Simulation summary

compound	space group	theory	Debye temperature derived from elastic moduli [K]	observed
rhombohedral B4N2PAs	R3m	DFT (PBEsol)	911.6	-
tetragonal Zr2AuZn	P4mm	DFT (PBEsol)	263.4	-
tetragonal ZrRu2Zn	P4/mmm	HSE12s	402.5	-
tetragonal ordered Hf2.5Ti0.5Sn	I4/mmm	DFT (PBEsol)	248.8	-
tetragonal TiSi3C4	P-4m2	GFN1-xTB (tight binding)	754.2	-
monoclinic Cs4HCl2Br	P2/m	DFT (PBEsol)	128.8	-
tetragonal Ca2AuAg	P4/mmm	BLYP	215.1	-
orthorhombic Ir2AuZn3	Cmmm	DFT (PBEsol)	308.9	-
tetragonal Y3Zn	P4/mmm	DFT (PBEsol)	268.0	-
BaSr3S4	P4/mmm	DFT-LDA	317.4	-
alpha-quartz silica	-	PET-OMAD-S (machine-learned potential)	551.1	Debye temperature 602 K (hexagonal, from elastic constants, from elastic data)
orthorhombic WZrTi2N4	Pmm2	DFT (PBEsol)	662.4	-
trigonal Be2CdZn3Se6	P3m1	DFT (PBEsol)	283.6	-
tetragonal TaNiGa	I4mm	HSE06 hybrid DFT	356.8	-
Ir3Cu	R-3m	r2SCAN meta-GGA	404.3	-
cubic TaAuZn2	Fm-3m	DFT (PBEsol)	202.5	-